An added Si atom (bonded to 3 N at 1.85 to 1.93 Å; 0.6 Å into the GaN from the interface at the Ga face (0001) of GaN) at a Ga dangling bond (backed by three N) with Si in place of the Ga (charge 0; 0.6 Å into the GaN from the interface at the Ga face (0001) of GaN) in a stack of SiO₂/GaN stack with interfaces on the polar GaN faces was studied in PBEsol ΔSCF on HSE06 geometries (remark: atoms' shifts narrowly missed their lab check; one small model of the interface; the frozen core made Si's shifts 12% too large in test molecules; includes this model's interface dipole), where its ΔBE(Si 2p) vs. the interior mean of defect-free amorphous SiO₂ equals -2.43 eV, its initial-state contribution to the Si 2p core-level shift relative to the mean line position inside defect-free amorphous SiO₂ equals -0.83 eV and its core-hole relaxation contribution to the Si 2p chemical shift vs. the defect-free a-SiO₂ interior average equals -1.60 eV.
A Si atom (bonded to 4 O at 1.58 to 1.64 Å; 3.9 Å from the defect's centre; 0.5 Å into the amorphous SiO2 from the interface) at interstitial H (charge +1; 1.0 Å into the amorphous SiO2 from the interface) in a stack of amorphous SiO₂ with an orthorhombic Hf₀.₅Zr₀.₅O₂(100) overlayer was studied in r2SCAN ΔSCF on HSE06 geometries (remark: atoms' shifts narrowly missed their lab check; one small model of the interface; the alloy is an ordered stand-in; the frozen core made Si's shifts 12% too large in test molecules), where its EB(Si 2p, with defect) − EB(Si 2p, same atom without defect) equals 0.10 eV.
Within r2SCAN ΔSCF on HSE06 geometries, a Si atom (bonded to 1 H at 1.48 Å, 2 Si at 2.32 to 2.33 Å and 1 Ge at 2.38 Å; bonded to the added H; 1.6 Å into the Si0.75Ge0.25 from the Si0.75Ge0.25/SiO2 interface at the channel's upper face) at a Si vacancy with added 2 H (charge 0; 2.5 Å into the Si0.75Ge0.25 from the Si0.75Ge0.25/SiO2 interface at the channel's upper face) in a stack of HfO2/SiO2 on Si0.75Ge0.25(001) strained to Si (remark: atoms' shifts narrowly missed their lab check; one small model of the interface; the alloy is an ordered stand-in; the frozen core made Si's shifts 12% too large in test molecules) is found to have an EB(Si 2p, with defect) − EB(Si 2p, same atom without defect) of -0.06 eV.
A Si atom (bonded to 1 H at 1.46 Å, 2 O at 1.61 to 1.66 Å and 1 N at 1.73 Å; bonded to the added H; 1.8 Å into the amorphous SiO2 from the interface at the Si face (0001) of 4H-SiC) at an O vacancy with added 2 H (charge +2; 1.3 Å into the amorphous SiO2 from the interface at the Si face (0001) of 4H-SiC) in a stack of SiO₂ (nitrided) on SiC (4H polytype, polar planes) was studied in r2SCAN ΔSCF on HSE06 geometries (remark: atoms' shifts narrowly missed their lab check; one small model of the interface; the frozen core made Si's shifts 12% too large in test molecules; includes this model's interface dipole), where its Si 2p XPS chemical shift from the mean binding energy in the defect-free 4H-SiC interior equals 1.93 eV.
A Si atom (bonded to 3 O at 1.56 to 1.66 Å and 1 F at 1.66 Å; bonded to the added F; 0.6 Å into the amorphous HfO2 from the SiO2/HfO2 interface nearest the channel's upper face) at an O vacancy with added F (charge +1; at the SiO2/HfO2 interface nearest the channel's upper face) in a stack of Si(001)-supported HfO₂/SiO₂ containing La dopants was studied in HSE06 ΔSCF (remark: atoms' shifts narrowly missed their lab check; one small model of the interface; the frozen core made Si's shifts 12% too large in test molecules), where its EB(Si 2p, with defect) − EB(Si 2p, same atom without defect) equals 1.50 eV.
Within r2SCAN ΔSCF on HSE06 geometries, a Si atom (bonded to 4 O at 1.61 to 1.65 Å; 2.6 Å from the defect's centre; 1.2 Å into the amorphous SiO2 from the interface) at an O vacancy (charge +2; 0.6 Å into the amorphous SiO2 from the interface) in a stack of monoclinic-phase (001) HfO₂ on top of a-SiO₂ (remark: atoms' shifts narrowly missed their lab check; one small model of the interface; the frozen core made Si's shifts 12% too large in test molecules) is found to have an EB(Si 2p, with defect) − EB(Si 2p, same atom without defect) of 1.42 eV.
Within r2SCAN ΔSCF, a defect pair of a beryllium-for-gallium substitution and a silicon-for-gallium substitution in gallium(III) arsenide (charge 0, atom: Si with 4 As at 2.39 to 2.41 Å, part of the defect) (remark: such values missed their lab check; one k-point can split like atoms by about 0.3 eV; the frozen core may make Si's shifts 10 to 20% too large) is found to have a Si 2p core-level binding energy shift relative to substitutional Si on the Ga site in charge state +1 of -0.27 eV, an initial-state term of ΔEB(Si 2p) (reference: Si on the Ga site, defect charge +1) of -0.27 eV and a final-state contribution to the Si 2p core-level shift relative to Si on the Ga site in charge state +1 of 0.00 eV.
A Si atom (bonded to 4 Si at 2.34 to 2.36 Å; 3.0 Å from the defect's centre; 6.5 Å into the Si from the interface) at interstitial H (charge +1; 7.0 Å into the Si from the interface) in a stack of SiO₂/Si(001) was studied in r2SCAN ΔSCF on HSE06 geometries (remark: atoms' shifts narrowly missed their lab check; one small model of the interface; the frozen core made Si's shifts 12% too large in test molecules), where its EB(Si 2p, with defect) − EB(Si 2p, same atom without defect) equals 0.42 eV.